NaInP2S7 (No. 5) by r2SCAN → P–S nearest-neighbor distance 2.01 angstrom, In–S nearest-neighbor distance 2.57 angstrom, Na–S nearest-neighbor distance 2.94 angstrom
Cs2NpB2O7 (No. 15) by r2SCAN → B–O nearest-neighbor distance 1.35 angstrom, Np–O nearest-neighbor distance 1.82 angstrom, Cs–O nearest-neighbor distance 3.00 angstrom
Li5Ni4CoO10 (C2/m) by r²SCAN+U → Ni–O nearest-neighbor distance 1.88 angstrom, Co–O nearest-neighbor distance 1.91 angstrom, Li–O nearest-neighbor distance 1.99 angstrom
KCeON (R3m) by r2SCAN → Ce–N nearest-neighbor distance 2.31 angstrom, Ce–O nearest-neighbor distance 2.39 angstrom, K–O nearest-neighbor distance 2.93 angstrom
Sc2Mo4Si5 (No. 72) by r2SCAN → Si–Si nearest-neighbor distance 2.41 angstrom, Mo–Si nearest-neighbor distance 2.45 angstrom, Mo–Mo nearest-neighbor distance 2.56 angstrom, Sc–Si nearest-neighbor distance 2.71 angstrom
LaGa (No. 19) by r2SCAN → Ga–Ga nearest-neighbor distance 2.62 angstrom, La–Ga nearest-neighbor distance 3.11 angstrom
Zr5Ge2 (C2/c) by r2SCAN → Zr–Ge nearest-neighbor distance 2.72 angstrom
Am2O2Cl (P-3m1) by r2SCAN → Am–O nearest-neighbor distance 2.34 angstrom, Am–Cl nearest-neighbor distance 3.14 angstrom
Nb2OsPtSn2 (No. 122) by r2SCAN → Nb–Os nearest-neighbor distance 2.66 angstrom, Pt–Sn nearest-neighbor distance 2.70 angstrom
SrCa2Ag4 (No. 71) by r2SCAN → Ag–Ag nearest-neighbor distance 2.75 angstrom, Ca–Ag nearest-neighbor distance 3.13 angstrom, Sr–Ag nearest-neighbor distance 3.38 angstrom
Mg5Ag3 (No. 140) by r2SCAN → Ag–Ag nearest-neighbor distance 2.69 angstrom, Mg–Mg nearest-neighbor distance 2.69 angstrom, Mg–Ag nearest-neighbor distance 2.80 angstrom
Sr3Rh4Bi4 (No. 217) by r²SCAN+rVV10 → Rh–Bi nearest-neighbor distance 2.62 angstrom, Sr–Bi nearest-neighbor distance 3.40 angstrom
Fe3Co4Ge (No. 123) by r2SCAN → Fe–Co nearest-neighbor distance 2.45 angstrom, Co–Ge nearest-neighbor distance 2.48 angstrom
CaAgSb2 (No. 129) by r²SCAN+rVV10 → Ag–Sb nearest-neighbor distance 2.83 angstrom, Sb–Sb nearest-neighbor distance 3.11 angstrom, Ca–Sb nearest-neighbor distance 3.23 angstrom
CsPaOSe2 (P21/m) by r²SCAN+rVV10 → Pa–O nearest-neighbor distance 1.85 angstrom, Pa–Se nearest-neighbor distance 2.82 angstrom, Cs–O nearest-neighbor distance 2.96 angstrom
Ca3(SeO3)2I2 (C2/c) by r2SCAN → Se–O nearest-neighbor distance 1.67 angstrom, Ca–O nearest-neighbor distance 2.32 angstrom, Ca–I nearest-neighbor distance 3.21 angstrom
La5Pb3Se (No. 193) by r2SCAN → La–Se nearest-neighbor distance 3.03 angstrom, La–Pb nearest-neighbor distance 3.36 angstrom
YScBrCl2 (C2/m) by r²SCAN+rVV10 → Sc–Cl nearest-neighbor distance 2.62 angstrom, Y–Cl nearest-neighbor distance 2.68 angstrom, Sc–Br nearest-neighbor distance 2.78 angstrom
Rb2Pu2F7 (No. 65) by r2SCAN → Pu–F nearest-neighbor distance 2.41 angstrom, Rb–F nearest-neighbor distance 2.70 angstrom
PSI (No. 19) by r²SCAN+rVV10 → P–S nearest-neighbor distance 2.12 angstrom, P–I nearest-neighbor distance 2.51 angstrom
YMgPt2Ga2 (P-3m1) by r2SCAN → Pt–Ga nearest-neighbor distance 2.52 angstrom, Mg–Ga nearest-neighbor distance 2.86 angstrom, Y–Pt nearest-neighbor distance 3.14 angstrom
Nb2Ni3Ru3 (Pmmm) by r2SCAN → Ni–Ni nearest-neighbor distance 2.61 angstrom, Nb–Ru nearest-neighbor distance 2.62 angstrom, Ni–Ru nearest-neighbor distance 2.63 angstrom
La3Pt2Cu2Si4 (Immm) by r2SCAN → Cu–Si nearest-neighbor distance 2.38 angstrom, Pt–Si nearest-neighbor distance 2.49 angstrom, La–Cu nearest-neighbor distance 3.19 angstrom, La–Si nearest-neighbor distance 3.19 angstrom
CsK3Na8 (No. 156) by r2SCAN → Na–Na nearest-neighbor distance 3.74 angstrom, K–Na nearest-neighbor distance 4.36 angstrom, Cs–Na nearest-neighbor distance 4.44 angstrom